DFT results

We ran HSE06 on HgBeS2 (space group I-42d) and found that its volume is 19.1 Å³ per atom. We ran r2SCAN on HfZr2C2 (space group C2/m) and found that its volume is 15.5 Å³ per atom. When Hf4Re3Al (space group Pmmm) is calculated with r2SCAN, the volume is 17.7 Å³ per atom. When CdIn2Te2Se2 (space group C2) is calculated with HSE06+D3, the volume is 30.6 Å³ per atom. When Cs2TiW3O12 (space group R-3m) is calculated with r2SCAN, the volume is 15.1 Å³ per atom. We ran r2SCAN on Ta18CdGe11 (space group C2) and found that its volume is 16.6 Å³ per atom. We ran r²SCANh on Mg7CdAl16Ge8N32 (space group I-42m) and found that its volume is 11.0 Å³ per atom. We ran r²SCANh on Zn16Ti7GeO32 (space group C2) and found that its volume is 10.7 Å³ per atom. When U2CoAl4Ge2 (space group I4/mmm) is calculated with r2SCAN, the volume is 18.8 Å³ per atom. We ran r²SCAN+rVV10 on Ga8Ge (space group Fmmm) and found that its volume is 17.9 Å³ per atom. We ran HSE06 on Tb3GaS2 (space group I4/mmm) (no spin) and found that its volume is 22.9 Å³ per atom. When ErAgPb (space group F-43m) is calculated with r2SCAN, the volume is 25.5 Å³ per atom.